Calculated properties

## CsGe (P$\bar{4}$3n, #218)
DFT-r2SCAN results
energy above the ground-state hull: 0.0 meV atom⁻¹
atomization energy per atom: 2.60 eV atom⁻¹
D$_{calc}$: 4.19 g cm⁻³
lab value: density 4.28 g/cm³ (cubic)

## Ru$_{4}$Ho$_{3}$Si$_{12}$ (Cmce, #64)
DFT-r2SCAN results
Ho 5d PDOS per atom integrated over occupied states: 2.2
centroid of the occupied Ho 5d PDOS (E$_{F}$ = 0): -3.78 eV
Ru 4d PDOS per atom integrated over occupied states: 7.6
centroid of the occupied Ru 4d PDOS (E$_{F}$ = 0): -3.33 eV
Si 3p PDOS per atom integrated over occupied states: 2.7
centroid of the occupied Si 3p PDOS (E$_{F}$ = 0): -4.64 eV